gaseous MoCl3, name: molybdenum trichloride by binary-encounter-Bethe (BEB) theory on G0W0 levels//ωB97X-D3(BJ) (remark: not checked against measurements) -> total cross section for ionization by electron impact at 10 eV 0.0793 Å², total cross section for ionization by electron impact at 12 eV 0.435 Å², total cross section for ionization by electron impact at 15 eV 2.44 Å², total cross section for ionization by electron impact at 20 eV 6.30 Å², total cross section for ionization by electron impact at 30 eV 11.1 Å², total cross section for ionization by electron impact at 50 eV 14.7 Å²
gaseous Ti(O)H, name: hydridooxotitanium by binary-encounter-Bethe (BEB) theory on G0W0 levels//ωB97X-D3(BJ) (remark: not checked against measurements) -> total cross section for ionization by electron impact at 10 eV 0.147 Å², total cross section for ionization by electron impact at 12 eV 0.692 Å², total cross section for ionization by electron impact at 15 eV 1.85 Å², total cross section for ionization by electron impact at 20 eV 3.36 Å², total cross section for ionization by electron impact at 30 eV 5.07 Å², total cross section for ionization by electron impact at 50 eV 6.36 Å²